Formula & System & Theory & Remark & Shortest Sn–Bi bond length, q = -2 [angstrom] & Magnitude of the Sn displacement from its lattice site for defect charge -2 [angstrom] \\
\hline
paraguanajuatite (Bi2Se3) & point defect Sn_{Se}, Wyckoff 6c, CN = 3 (Bi), d_avg = 2.85 Å & hybrid DFT (HSE06) & this charge state isn't settled & 3.02 & 0.63 \\